r2SCAN predicts that Cr substituting for Zn in wurtzite ZnS (P63mc) (5.56% Cr) has a lattice constant a of 3.806 Å, a lattice constant c of 6.275 Å, a mean distance from the doped site to its 4 nearest neighbours of 2.387 Å and a change in volume per atom of 0.475 %.
r2SCAN gives the (110) Al3 Rh7 surface (#12) (7.8 Å slab) a density of states within about 0.2 eV of the Fermi level of 0.866 states/eV per atom.
r2SCAN gives the (100) ordered Sr0.5Ca0.5Si2 surface (#119) (10.8 Å slab) a mean distance to the nearest neighbour of 2.574 Å, a distance between the film's outermost nuclei of 8.693 Å and a shortest distance between two atoms of 2.278 Å.
As measured, undoped Cu2ZnSiTe4 (tetragonal, I-42m) has a band gap of 1.47 eV. SOGGA gives Cu-site Hf (Hf_Cu) in stannite-type Cu2ZnSiTe4 (1 in every 10 substituted) a computed widest gap near the Fermi level of 0.202 eV and a computed gap between filled and empty levels of 0.000 eV.
r2SCAN predicts that the (010) Ca2 O6 Pb1 Sn1 surface (#14) (8.7 Å slab) has an ionization energy of 6.40 eV.
MACE-MPA-0 (machine-learned potential) gives a (010) slab of vanadyl molybdate (VMoO5) (#8) (7.4 Å slab) a surface energy of 0.45 J/m².
HSE06 predicts that Rb1 Se4 Ta1 Tl2 (#121) has a median energy of the optical transitions of 5.271 eV.
HSE06 predicts that the (110) In8 Se1 surface (#139) (16.0 Å slab) has a computed band gap of 0.00 eV.
EAM (force field) gives TaW5Mo (Fmm2) a shear modulus (Hill average) of 135.4 GPa, a Young's modulus (Hill average) of 350.9 GPa, a Poisson's ratio (Hill average) of 0.295, a longitudinal speed of sound in a polycrystal of 5.144 km/s, a transverse speed of sound in a polycrystal of 2.772 km/s and an elastic Debye temperature of 364.9 K.
PBEsol gives the (110) Ca1 Cu1 Y2 surface (#123) (7.4 Å slab) a work function of 2.97 eV.
HSEsol gives a neutral S antisite on the Si site (S_Si) in a sheet of silicon monosulfide (SiS) (supercell of 48 atoms) a computed widest gap near the Fermi level of 0.844 eV and a computed gap between filled and empty levels of 0.000 eV.
HSE06 gives K-site Cs (Cs_K) (next to 4 Bi, 1 K and 6 Na) in ordered K1.5Na1.5Bi (#156) (1 in every 12 substituted) a substitution energy of 0.35 eV.